Crystal	Space group	Method	Electron band mass [m_e]
AlScGaInO6	R3	DFT-PBEsol	0.33